{"compound": "Cd3Hg2STe4", "space_group": "P1", "system": "indium-on-cadmium substitution (next to 4 Te), 1 in 9", "method": "rev-vdW-DF2", "remark": "doubtful: it includes the strain energy of another functional's geometry", "substitution energy [eV]": 0.5}
{"compound": "CoAu2AgIn", "space_group": "P3m1", "system": "(11-20) face, 8.7 Å film", "method": "HISS", "density of states within about 0.2 eV of the Fermi level [states/eV per atom]": 0.281, "spin polarisation near the Fermi level [%]": 3.08, "largest spin moment on one atom [μB]": 1.995}
{"compound": "Cs2RbOCl", "space_group": "Cmcm", "system": "phosphorus-on-oxygen substitution, 1 in 6", "method": "LDA", "calculated gap between filled and empty levels [eV]": 0.000}
{"compound": "Rb2AsH", "space_group": "Cmcm", "method": "DD-RSH-CAM", "calculated widest gap near the Fermi level [eV]": 2.562, "calculated gap between filled and empty levels [eV]": 2.562}
{"compound": "Co2NiAl3", "space_group": "P3m1", "system": "(11-20) surface, 6.7 Å film", "method": "HSE06", "net moment [μB per atom]": 0.6}
{"compound": "CaLaAuZn", "space_group": "F-43m", "system": "nickel-on-gold substitution, 1 in 8", "method": "r2SCAN", "substitution energy [eV]": 1.7}
{"compound": "CrIrAl2", "space_group": "Fm-3m", "system": "(110) surface, 8.5 Å film", "method": "PBEsol", "net moment [μB per atom]": 0.8}
{"compound": "AuSn3Sb", "space_group": "P21/c", "method": "PBEsol", "bulk modulus [GPa]": 54}
{"compound": "TaMo2Si6", "space_group": "C2/m", "method": "MACE-MPA-0 (machine-learned potential)", "volume [Å³ per atom]": 14}
{"compound": "hexagonal close-packed Ni", "system": "substitutional copper, 1 in 36", "method": "r2SCAN", "density of states within about 0.4 eV of the Fermi level [states/eV per atom]": 1.386, "spin polarisation near the Fermi level [%]": -77.78, "net spin moment of the cell [μB]": 23.37, "largest spin moment on one atom [μB]": 0.726}
{"compound": "FrRbMnF6", "space_group": "F-43m", "system": "(110) face, 6.3 Å film", "method": "HSE06", "ionization potential [eV]": 9.1}
{"compound": "RbO4Br", "space_group": "Pnma", "method": "PBEsol", "mean electron mass [electron masses]": 0.80}
{"compound": "Ti2Mo3Si4", "space_group": "P2_1/c", "system": "(010) face, 13.2 Å film", "method": "r2SCAN", "density of states within about 0.2 eV of the Fermi level [states/eV per atom]": 0.612}
{"compound": "AgCd2GaS4", "space_group": "Pmn21", "system": "Ti substituting for Ga, 1 in 4", "method": "N12", "remark": "doubtful: it includes the strain energy of another functional's geometry", "substitution energy [eV]": -0.3}
{"compound": "LiF2H", "space_group": "P6_3/mmc", "system": "neutral fluorine vacancy, 32-atom cell, from the pure elements", "method": "r2SCAN", "defect formation energy [eV]": 6.6}
{"compound": "SnGeTe2", "space_group": "C2", "system": "neutral antisite tellurium on the germanium sublattice (site 1 of 3), 36-atom cell, from the pure elements", "method": "HSE06", "remark": "doubtful: it includes the strain energy of another functional's geometry", "defect formation energy [eV]": 1.2}
{"compound": "LiLaSn2", "space_group": "Cmcm", "method": "SevenNet-l3i5 (machine-learned potential)", "volume [Å³ per atom]": 26}
{"compound": "Ta2WMo6", "space_group": "C2/m", "system": "(100) face, 12.2 Å film", "method": "r2SCAN", "surface energy [J/m²]": 3.3}
{"compound": "La2VAsO8", "space_group": "I-4m2", "method": "M11-L", "mean electron mass [electron masses]": 2.00}
{"compound": "LiNbIrAl", "space_group": "F-43m", "method": "PBEsol", "calculated gap between filled and empty levels [eV]": 0.019}
{"compound": "BaCaCdSb2", "space_group": "Cmc2_1", "method": "PET-OMat-S (machine-learned potential)", "lowest optical phonon at the zone centre (negative if imaginary) [cm⁻¹]": 46.46}
{"compound": "CaScAu4", "space_group": "P4/mmm", "system": "lithium-on-gold substitution (next to 5 Au, 4 Ca and 1 Sc), 1 in 16", "method": "HSE06", "substitution energy [eV]": 0.4}
{"compound": "GeSi2", "space_group": "P2/m", "method": "HSE06", "calculated widest gap near the Fermi level [eV]": 1.119, "calculated gap between filled and empty levels [eV]": 1.119}
{"compound": "SrCaZn2Si2", "space_group": "P-3m1", "system": "neutral antisite calcium on the zinc sublattice, 24-atom cell", "method": "r2SCAN+SOC", "remark": "doubtful: the average over energy may be far from the value at the Fermi level itself, and can even change the other way", "density of states within about 0.4 eV of the Fermi level [states/eV per atom]": 0.273}
{"compound": "LiHg2AlSe4", "space_group": "I-4", "system": "silver-on-mercury substitution (site 1 of 2), 1 in 10", "method": "r2SCAN", "substitution energy [eV]": 1.1}
{"compound": "ZrRhAs", "space_group": "P-62m", "system": "(10-10) face, 17.2 Å film", "method": "PBEsol", "remark": "doubtful: the cell's symmetry or starting geometry may have kept it from a lower structure", "work function [eV]": 3.6}
{"compound": "Hf3Ni2Zn9", "space_group": "Immm", "system": "(010) face, 9.1 Å film", "method": "mBEEF", "density of states within about 0.2 eV of the Fermi level [states/eV per atom]": 0.592}
{"compound": "ScPtAg", "space_group": "P4/nmm", "method": "LDA", "density of states within about 0.2 eV of the Fermi level [states/eV per atom]": 0.529}
{"compound": "Ru6Pt", "space_group": "R-3m", "system": "(11-20) face, 5.4 Å film", "method": "HSE06", "work function [eV]": 4.8}
{"compound": "Mo4ReS9Te", "space_group": "Cm", "system": "2D form, 1 layer", "method": "HSE06+D3(BJ)", "largest spin moment on one atom [μB]": 0.562}
{"compound": "In5AlP4Sb2", "space_group": "P1", "system": "arsenic-on-phosphorus substitution (site 2 of 4), 1 in 8", "method": "PBEsol", "substitution energy [eV]": 0.0}
{"compound": "Ba3As2P", "space_group": "P-62m", "system": "neutral interstitial oxygen atom, 36-atom cell, from the pure elements", "method": "MS-B86bl", "remark": "doubtful: it includes the strain energy of another functional's geometry", "defect formation energy [eV]": -3.0}